Relaxed structures from a DFT study of these cases:
- cleavage on the (100) plane of NiSi (Pnma); MnP-type structure, axes b < a < c
- the (100) surface of NiSi (Pnma); MnP-type structure, axes b < a < c

They can include metastable forms, forms that only their symmetry keeps from distorting, and reference structures, such as a clean host or a free molecule. Many lattices were held, and may come from another functional. Learned potentials proposed many of the starting structures, and made any amorphous part.

A slab (12 Ni and 12 Si atoms), relaxed in r2SCAN with the first 5 atoms held:
24
Lattice="3.3472 0 0 0 5.5608 0 0 0 28.8" pbc="T T F"
Si 2.51 0.465 13.185
Si 0.837 3.246 13.914
Ni 0.837 1.05 14.787
Ni 2.51 4.511 14.867
Si 2.51 2.315 15.74
Ni 0.837 2.077 7.211
Si 2.51 3.759 7.249
Si 2.51 0.533 7.827
Si 0.837 3.227 9.031
Ni 0.837 1.008 9.58
Ni 2.51 4.552 9.69
Si 2.51 2.239 10.655
Si 0.837 5.11 11.344
Ni 0.837 1.728 12.237
Ni 2.51 3.829 12.282
Si 0.837 5.118 16.484
Ni 0.837 1.76 17.349
Ni 2.51 3.837 17.407
Si 2.51 0.461 18.307
Si 0.837 3.325 19.052
Ni 0.837 0.966 19.862
Ni 2.51 4.555 19.987
Si 2.51 1.739 21.118
Ni 0.837 3.143 21.254

A slab (12 Ni and 12 Si atoms), relaxed in r2SCAN with the first 5 atoms held:
24
Lattice="3.3472 0 0 0 5.5608 0 0 0 27" pbc="T T F"
Si 0.837 3.246 12.088
Ni 0.837 1.05 12.961
Ni 2.51 4.511 13.041
Si 2.51 2.315 13.914
Si 0.837 5.096 14.643
Si 0.848 5.219 6.105
Si 0.856 3.078 6.971
Ni 0.856 1.05 7.883
Ni 2.53 4.545 7.891
Si 2.528 2.34 8.752
Si 0.85 5.09 9.533
Ni 0.849 1.73 10.404
Ni 2.522 3.827 10.482
Si 2.519 0.462 11.351
Ni 0.829 1.738 15.505
Ni 2.504 3.828 15.626
Si 2.501 0.484 16.447
Si 0.824 3.213 17.271
Ni 0.823 0.977 17.953
Ni 2.495 4.566 18.092
Si 0.816 2.418 19.705
Si 0.818 4.966 19.731
Ni 2.491 0.915 19.958
Ni 2.49 3.649 20.487

A slab (12 Ni and 12 Si atoms), relaxed in r2SCAN with the first 6 atoms held:
24
Lattice="3.3472 0 0 0 5.5608 0 0 0 27.1" pbc="T T F"
Ni 0.837 1.05 12.232
Ni 2.51 4.511 12.313
Si 2.51 2.315 13.185
Si 0.837 5.096 13.914
Ni 0.837 1.731 14.787
Ni 2.51 3.83 14.867
Si 0.859 3.279 6.343
Ni 0.859 1.11 7.156
Ni 2.534 4.549 7.222
Si 2.531 2.298 7.991
Si 0.854 5.107 8.778
Ni 0.85 1.73 9.695
Ni 2.525 3.805 9.745
Si 2.52 0.447 10.606
Si 0.842 3.242 11.36
Si 2.505 0.461 15.74
Si 0.827 3.228 16.494
Ni 0.822 1.025 17.355
Ni 2.497 4.511 17.405
Si 2.493 2.327 18.322
Si 0.816 5.078 19.109
Ni 0.813 1.768 19.878
Ni 2.488 3.891 19.944
Si 2.488 0.499 20.757

A slab (24 Ni and 24 Si atoms), relaxed in r2SCAN with the first 12 atoms held:
48
Lattice="3.3472 -5.5608 0 3.3472 5.5608 0 0 0 27.1" pbc="T T F"
Ni 0.837 1.05 12.232
Ni 4.184 1.05 12.232
Ni 2.51 -1.05 12.313
Ni 5.858 -1.05 12.313
Si 2.51 -3.246 13.185
Si 2.51 2.315 13.185
Si 0.837 -0.465 13.914
Si 4.184 -0.465 13.914
Ni 4.184 -3.83 14.787
Ni 4.184 1.731 14.787
Ni 2.51 -1.731 14.867
Ni 2.51 3.83 14.867
Si 4.184 -2.281 6.341
Si 4.184 3.28 6.341
Ni 2.51 -1.011 7.22
Ni 5.858 -1.011 7.22
Ni 0.837 1.11 7.154
Ni 4.184 1.11 7.154
Si 2.51 -3.263 7.989
Si 2.51 2.298 7.989
Si 0.837 -0.454 8.777
Si 4.184 -0.454 8.777
Ni 4.184 -3.831 9.694
Ni 2.51 -1.756 9.744
Ni 4.184 1.73 9.694
Ni 2.51 3.805 9.744
Si 2.51 0.447 10.605
Si 5.858 0.447 10.605
Si 4.184 -2.319 11.36
Si 4.184 3.242 11.36
Si 2.51 0.462 15.74
Si 5.858 0.462 15.74
Si 4.184 -2.333 16.495
Si 4.184 3.228 16.495
Ni 2.51 -1.05 17.405
Ni 5.858 -1.05 17.405
Ni 0.837 1.024 17.356
Ni 4.184 1.024 17.356
Si 2.51 -3.234 18.323
Si 2.51 2.327 18.323
Si 0.837 -0.483 19.111
Si 4.184 -0.483 19.111
Ni 4.184 -3.791 19.88
Ni 2.51 -1.671 19.946
Ni 4.184 1.77 19.88
Ni 2.51 3.89 19.946
Si 2.51 0.5 20.759
Si 5.858 0.5 20.759

A slab (24 Ni and 24 Si atoms), relaxed in r2SCAN with the first 12 atoms held:
48
Lattice="3.3472 -5.5608 0 3.3472 5.5608 0 0 0 27.1" pbc="T T F"
Ni 0.837 1.05 12.232
Ni 4.184 1.05 12.232
Ni 2.51 -1.05 12.312
Ni 5.858 -1.05 12.312
Si 2.51 -3.246 13.185
Si 2.51 2.315 13.185
Si 0.837 -0.465 13.914
Si 4.184 -0.465 13.914
Ni 4.184 -3.83 14.787
Ni 4.184 1.731 14.787
Ni 2.51 -1.731 14.867
Ni 2.51 3.83 14.867
Si 4.18 3.15 6.242
Si 4.183 -2.065 6.445
Ni 4.176 1.048 7.122
Ni 2.341 -1.011 7.221
Ni 6.024 -1.009 7.224
Ni 0.841 1.178 7.166
Si 2.479 -3.263 7.978
Si 2.54 2.305 7.983
Si 4.182 -0.485 8.724
Si 0.837 -0.407 8.845
Ni 4.19 -3.812 9.701
Ni 2.524 -1.759 9.741
Ni 4.182 1.721 9.68
Ni 2.496 3.808 9.746
Si 2.517 0.448 10.609
Si 5.853 0.456 10.611
Si 4.184 3.24 11.349
Si 4.183 -2.314 11.373
Si 2.51 0.466 15.727
Si 5.858 0.46 15.751
Si 4.19 -2.332 16.49
Si 4.179 3.236 16.488
Ni 5.855 -1.06 17.42
Ni 2.516 -1.032 17.398
Ni 0.85 1.022 17.358
Ni 4.169 1.028 17.354
Si 2.511 -3.187 18.254
Si 2.508 2.295 18.375
Si 0.805 -0.483 19.121
Si 4.213 -0.475 19.116
Ni 4.014 -3.791 19.878
Ni 2.514 -1.603 19.933
Ni 4.351 1.771 19.876
Ni 2.503 3.829 19.977
Si 2.509 0.715 20.654
Si 5.854 0.37 20.858
